Calculated properties

With PBEsol, we obtain for the band of the Ge-H stretch of GeH bonded to three Si (one mode per cell) at the reacting site before the step BH3(g) + H* → BH2* + H2(g) (at a surface Ge atom next to Si) on H-covered Si(001)-2×1 (2.4 nm² cell) (remark: not checked against measurements) an out-of-plane IR intensity per cell of 21 km/mol. With r2SCAN+rVV10, we obtain for a 5-layer stack of WSe2 in AbA BcB CbC BaB AbA stacking (stacking written from the bottom layer up, anion sites capitalized) (remark: not checked against measurements) an avg. ESP at layer 2 atoms minus avg. ESP at layer 1 atoms (bottom-up numbering) of -39.4 mV, an interlayer electron transfer from layer 1 up to layer 2 of 1.33 ×10¹² cm⁻², an avg. ESP at layer 3 atoms minus avg. ESP at layer 2 atoms (bottom-up numbering) of -0.9 mV, an interlayer electron transfer from layer 2 up to layer 3 of -0.03 ×10¹² cm⁻², an avg. ESP at layer 4 atoms minus avg. ESP at layer 3 atoms (bottom-up numbering) of -47.7 mV and an interlayer electron transfer from layer 3 up to layer 4 of 1.45 ×10¹² cm⁻².